Calculated properties

Compound; Case; Theory; Remark; Result
the reaction CCN* → C2* + N* on Al/Rh-terminated RhAl(110); -; rev-vdW-DF2; not checked against measurements; surface reaction energy ΔE, each adsorbate in its own cell -0.14 eV
COH* → OH* + C* on Ru/Si-terminated RuSi(110) (CsCl structure); -; r²SCAN+rVV10//rev-vdW-DF2; not checked against measurements; surface reaction energy ΔE, each adsorbate in its own cell -0.34 eV
SnO2 in non-crystalline form; reaction Sn-O + HF → Sn-F + H-O of one molecule with one Sn-O bond, at one 2.05 Å bond picked as typical, with the attacked Sn bonded to 6 O, and the leaving O to 3 Sn at angles of 102° and 130° to the bond; rev-vdW-DF2 on r²SCAN+rVV10 geometries; "the same calculation in r2SCAN+rVV10 missed its lab check on reaction energies; a learned potential made the glass; other bonds change too; the search is unsure in glasses with a metal; the molecule falls apart with no barrier; the attacked bond doesn't fully break"; energy of the product minus that of the free molecule plus the empty glass 0.76 eV
CH2N_ads → CH2_ads + N_ads on silicon-terminated TiSi2(111) with the C54 structure; -; r²SCAN+rVV10//rev-vdW-DF2; not checked against measurements; surface reaction energy ΔE, each adsorbate in its own cell -0.75 eV
amorphous SiO2 with 4.1 OH per nm²; reaction O-H* + IMe → O* and (IMe·H)* (IMe = 1,3-dimethylimidazol-2-ylidene), 1.45 nm² cell; optB88-vdW//r²SCAN+rVV10; "not checked against measurements; one patch of a glass that a learned potential made; the reference surface relaxed to a lower form; the slab has a lower form"; ΔE_rxn (separated reactants → adsorbed products) -2.38 eV
Ta(CH3)_ads → Ta(CH2)_ads + H_ads on aluminum-terminated Al3Ta(110); -; r²SCAN+rVV10//rev-vdW-DF2; this method puts whole depositions too far uphill; surface reaction energy ΔE, each adsorbate in its own cell 0.44 eV
F-terminated Si(100)-(2×1), one F per dimer atom; "etch step (*Si)2SiF2 + H(g) → (*Si)SiHF2 + *Si• (H• breaking the Si-Si back bond; once the site has reacted with 1 F2), 1.18 nm² cell"; HSE06-D3(BJ)//r²SCAN+rVV10 with a ωB97M-V cluster correction; not checked against measurements; energy of the product relative to the separated reactants -1.25 eV
Hf(NH2)I4* → Hf(NH)I4* + H* on Hf/N-terminated HfN(100); -; RPBE//rev-vdW-DF2; "this method puts whole depositions too far uphill; the program warned about an electronic state"; surface reaction energy ΔE, each adsorbate in its own cell -0.40 eV
reaction Ru(EtCp)(dmpd)* → Ru(cyclo[C(CHCH3)CHCHCHCH])(dmpd)* + H* on Ru(10-11); dmpd: 2,4-dimethylpentadienyl; r²SCAN+rVV10//rev-vdW-DF2; "this method puts whole depositions too far uphill; close to its periodic image, so may depend on the cell's size"; surface reaction energy ΔE, each adsorbate in its own cell -3.33 eV
fluorinated monoclinic HfO2(-111), with 18.3 F per nm²; ligand transfer F* + AlH(CH3)2 → H* + AlF(CH3)2, which hands H to a top Hf atom (originally bonded to 5 F and 3 O), 1.31 nm² cell; ωB97M-V//r²SCAN+rVV10; "not checked against measurements; other bonds change too; the starting site has a lower form; the surface is metastable, as it has a lower form"; "energy of the separated products relative to the separated reactants 0.02 eV; energy of reaction from the isolated reactants to the adsorbed products, without desorption -2.44 eV; energy of the desorbed gaseous product relative to its adsorbed state 2.46 eV"
amorphous TiO2 with 4.1 OH/nm²; "reaction Ru(tmm)(CO)3 → Ru(tmm)(CO)2* + CO (Ru(tmm)(CO)3 = tricarbonyl(trimethylenemethane)ruthenium) at a full inhibitor layer of acetylacetone (enol) (bound by Hacac + OH* → C5H7O2* + H2O; 2.0 per nm²), less one molecule per cell,, 1.46 nm² cell"; ωB97M-V//r²SCAN+rVV10; "not checked against measurements; one patch of a glass that a learned potential made"; "ΔE_rxn (separated reactants → adsorbed products) 0.24 eV; reaction energy to the fully separated products, referenced to the separated reactants 0.52 eV"
CH3NH2* decomposition to CH3* and NH2* over the Si-terminated (210) facet of HfSi (lattice parameters ordered b < c < a); -; rev-vdW-DF2; not checked against measurements; surface reaction energy ΔE, each adsorbate in its own cell 0.10 eV
reaction OH* → H* + O* on Si-terminated tetragonal MoSi2(112) precovered with 7.3 O per nm²; 1.24 nm² cell; r²SCAN+rVV10//rev-vdW-DF2; "not checked against measurements; the surface itself rearranges; the layer rearranges into a lower form than its reference; the layer has a lower arrangement that the search missed; may include a further rebuilding of the surface"; surface reaction energy ΔE, each adsorbate in its own cell -1.19 eV
amorphous Si3N4 with 4.3 NH2 and 4.3 NH per nm²; reaction N-H* + SiH3Cl → N-SiH3* + HCl, 1.16 nm² cell; rev-vdW-DF2//r²SCAN+rVV10; "not checked against measurements; its edge-sharing tetrahedra may be unusually reactive; one patch of a glass that a learned potential made; the slab has a lower form"; reaction energy to the fully separated products, referenced to the separated reactants 0.18 eV
the reaction N2H4* → 2 NH2* on Mo(110) precovered with 8.9 Cl per nm²; 1.12 nm² cell; rev-vdW-DF2; "not checked against measurements; the layer rearranges into a higher form than its reference, and a lower one may exist"; surface reaction energy ΔE, each adsorbate in its own cell -1.73 eV
Ti(NH)Cl3* → Ti(NH)Cl2* + Cl* on N/Ti-terminated TiN(100); -; r²SCAN+rVV10//rev-vdW-DF2; this method puts whole depositions too far uphill; surface reaction energy ΔE, each adsorbate in its own cell 0.65 eV
bare Cu(111) slab; "reaction Hf(NEtMe)4 → C12H31HfN4* + H* (by C-H scission; Hf(NEtMe)4 = tetrakis(ethylmethylamido)hafnium), 1.48 nm² cell"; RPBE//r²SCAN+rVV10; not checked against measurements; ΔE_rxn (separated reactants → adsorbed products) 1.85 eV
acac(ads) + NH3(ads) → Hacac(ads) + NH2(ads) on Ir(111); Hacac: acetylacetone (enol), acac: acetylacetonate; r²SCAN+rVV10//rev-vdW-DF2; not checked against measurements; surface reaction energy ΔE, each adsorbate in its own cell 0.37 eV
Si2N2O in non-crystalline form; reaction Si-N + NH3 → Si-NH2 + H-N of one molecule with one Si-N bond, lowest found in a search over such bonds; r²SCAN on r²SCAN+rVV10 geometries; "the same calculation in r2SCAN+rVV10 missed its lab check on reaction energies; a learned potential made the glass"; energy of the product minus that of the free molecule plus the empty glass -0.86 eV
amorphous SiOCN with 11 at.% H (Si40O40N18C10H14 model); reaction Si-N + HF → Si-F + H-N of one molecule with one Si-N bond, at one 1.75 Å bond picked for a low product, with the attacked Si bonded to 2 O and 2 N, and the leaving N to 3 Si at angles of 125° and 126° to the bond; r²SCAN on r²SCAN+rVV10 geometries; "the same calculation in r2SCAN+rVV10 missed its lab check on reaction energies; the glass is a bond-switching model"; energy of the product minus that of the free molecule plus the empty glass -1.61 eV
H-terminated 4H-SiC(0001) (one H per surface Si atom); reaction RuO4 → RuO3(H)* + O(H)* (in which its Ru-O bond parts, with what it took from the surface in brackets), 0.98 nm² cell; HSE06-D3(BJ)//r²SCAN+rVV10 with a ωB97M-V cluster correction; "not checked against measurements; a structure isn't fully relaxed; on the hexagonally stacked one of this polytype's two terraces"; ΔE_rxn (separated reactants → adsorbed products) -7.24 eV
acac loss from adsorbed Rh(C2H4)(acac), giving Rh(C2H4)* + acac*, on Rh(211); acac: acetylacetonate; optB88-vdW//rev-vdW-DF2; this method puts whole depositions too far uphill; surface reaction energy ΔE, each adsorbate in its own cell -0.34 eV
organosilicate glass (SiCOH) with two methyl groups to three Si (modelled as Si27C18O45H54); reaction Si-O + H2S → Si-SH + H-O of one molecule with one Si-O bond, at one 1.63 Å bond picked as typical, with the attacked Si bonded to 3 O and 1 C, and the leaving O to 2 Si at an angle of 148° to the bond; PBE0-D3(BJ) on r²SCAN+rVV10 geometries; "the same calculation in r2SCAN+rVV10 missed its lab check on reaction energies; the glass is a bond-switching model"; energy of the product minus that of the free molecule plus the empty glass 0.69 eV
decomposition of surface-bound Ti(CH3)I3 to surface-bound TiI3 and CH3 on aluminum-terminated Al3Ti(110); -; rev-vdW-DF2; this method puts whole depositions too far uphill; surface reaction energy ΔE, each adsorbate in its own cell 0.10 eV
reaction Si(CH3)2(N(CH3)2)* → N(CH3)2* + Si(CH3)2* on W(110); -; r²SCAN+rVV10//rev-vdW-DF2; not checked against measurements; surface reaction energy ΔE, each adsorbate in its own cell -0.13 eV
otherwise unpassivated GaN(10-10) surface; reaction Cl* + H* → HCl(g) (recombinative desorption) at two bonded surface atoms (Ga-Cl and N-H), 1.32 nm² cell; ωB97M-V//r²SCAN+rVV10; not checked against measurements; ΔE to the non-interacting products (reaction energy) 3.22 eV
hydroxylated m-ZrO2(-111) with 4.5 bridging OH/nm²; reaction O-H* + Mo(NtBu)2(NMe2)2 → O-Mo(NtBu)2(NMe2)* + HNMe2 (Mo(NtBu)2(NMe2)2 = bis(tert-butylimido)bis(dimethylamido)molybdenum), 1.33 nm² cell; HSE06-D3(BJ)//r²SCAN+rVV10; not checked against measurements; "ΔE_rxn (separated reactants → adsorbed products) -1.64 eV; reaction energy to the fully separated products, referenced to the separated reactants -1.56 eV; energy cost of desorbing the volatile by-product 0.08 eV"
Si32C16O48H32 model of organosilicate glass (SiCOH) in which one bridge in four is CH2; reaction Si-O + HBr → Si-Br + H-O of one molecule with one Si-O bond, at one 1.62 Å bond picked as typical, with the attacked Si bonded to 4 O, and the leaving O to 2 Si at an angle of 136° to the bond; r²SCAN on r²SCAN+rVV10 geometries; "the same calculation in r2SCAN+rVV10 missed its lab check on reaction energies; the glass is a bond-switching model; the attacked bond doesn't fully break"; energy of the product minus that of the free molecule plus the empty glass 1.51 eV
Co(cyclo[C(CHCH3)CHCHCHCH])* dissociation on Al/Co-terminated CoAl(110) (yielding Co* + cyclo[C(CHCH3)CHCHCHCH]*); -; RPBE//rev-vdW-DF2; "this method puts whole depositions too far uphill; the program warned about an electronic state; may include the slab's own magnetism"; surface reaction energy ΔE, each adsorbate in its own cell 0.46 eV
H/Si0.5Ge0.5(100)-(2×1) (two H per dimer, one on each atom); reaction Ge-H* + AsH3 → Ge-AsH2* + H2, 1.22 nm² cell; r²SCAN+rVV10; "not checked against measurements; one random arrangement of the alloy"; "ΔE_rxn (separated reactants → adsorbed products) -0.53 eV; reaction energy to the fully separated products, referenced to the separated reactants -0.50 eV; energy cost of desorbing the volatile by-product 0.02 eV"
adsorbate-free InAs(110); reaction Sn (adatom) + In (top layer) → Sn (top layer) + In (adatom) (an adatom's exchange into the top layer), 1.57 nm² cell; RPBE//r²SCAN+rVV10; not checked against measurements; reaction energy ΔE -0.64 eV
dissociation of adsorbed CCN to adsorbed CN and C on the Al termination of γ-TiAl(110); -; optB88-vdW//rev-vdW-DF2; not checked against measurements; surface reaction energy ΔE, each adsorbate in its own cell 0.08 eV